DFT results

At the HSE06 on r2SCAN geometries level, an O atom (bonded to 3 In; 3.08 Å from the defect) at an O vacancy (charge 0; the missing O was bonded to 2 Ga and 1 Zn; nearest metals Ga at 1.4 Å, Ga at 1.5 Å, Zn at 2.8 Å, In at 2.9 Å and In at 3.4 Å) in amorphous InGaZnO4 (remark: such values missed their lab check; a learned potential made the glass; includes a lasting rearrangement of the glass) shows a NQCC C_Q for ¹⁷O of 5.91 MHz. At the r2SCAN level, an O atom (bonded to 2 In and 1 Ga; 2.68 Å from the defect) at an O vacancy holding two H (charge 0; as two H on metals; the missing O was bonded to 1 In and 2 Ga; nearest metals Ga at 1.8 Å, In at 2.1 Å, Ga at 2.9 Å, Ga at 3.0 Å and Ga at 3.3 Å) in amorphous In-Ga oxide (In:Ga = 1:1) (remark: such values missed their lab check; a learned potential made the glass; includes a lasting rearrangement of the glass) shows a NQCC C_Q for ¹⁷O of 4.33 MHz and an asymmetry parameter η of the electric field gradient tensor of 0.23.